formula	system	method	remark	result
an O vacancy with added Cl near the interface of SiO2 on Si3N4	0.2 Å into the amorphous Si3N4 from interface 1	r2SCAN	one site in one model; the defect moves or rebonds away from this site; not checked against measurements	Eb(Cl) at constant q = +1 (vs. free Cl atom, Eb > 0 means bound) 4.67 eV; binding energy Eb referenced to an isolated Cl atom, positive for a bound state, for the Fermi level at the middle of the amorphous Si3N4 band gap 2.51 eV
V_O+Cl near the SiO2-on-Si(001) interface (model 2)	at a depth of 0.8 Å in the Si from interface 1	HSE06	one site in one model; not checked against measurements	binding energy Eb with respect to a free Cl atom (EF at the Si VBM, Eb > 0 if bound) 2.37 eV; dissociation energy to release a free Cl atom with the Fermi level at midgap of Si (positive if bound) 1.80 eV
•In≡As2O dangling bond with an added Cl, near the Al2O3/InAs(001) interface with In termination	0.5 Å deep in InAs, measured from interface 2, its cation-terminated (001) bottom face adjoining Al2O3	HSE06	one site in one model; the site was built around H, so may be tight; a lower structure may be missing; includes a wider rearrangement of the stack; not checked against measurements	Eb(Cl) at constant q = 0 (vs. free Cl atom, Eb > 0 means bound) 2.68 eV